Calculated properties

When CuFeZr₃ (Fmmm, no. 69) is calculated with EAM (force field), the cell volume per atom is 17.9 Å³/atom.
We ran MACE-MPA-0 (machine-learned potential) on Co₄HfSc₃ (Pmmm, no. 47) and found that its cell volume per atom is 15.3 Å³/atom.
When InSbSSe₂ (P3m1, no. 156) is calculated with PET-OMAD-S+D3(BJ) (machine-learned potential), the cell volume per atom is 23.5 Å³/atom.
We ran r²SCAN on BiAgRbCs (Ama2, no. 40) and found that its cell volume per atom is 42.4 Å³/atom.